First-principles data

PBEsol gives CdNbCu$_4$ in F$\bar{4}$3m a Poisson's ratio from the Hill-averaged bulk and shear moduli of 0.327, a polycrystalline P-wave velocity of 5.110 km/s, a transverse acoustic velocity v$_T$ in polycrystalline form of 2.592 km/s and a Debye temperature from elastic constants of 363.1 K. LDA predicts that tetragonal CHN (at 6 GPa) has a lowest zone-center optical phonon frequency (negative if imaginary) of 352.6 cm-1.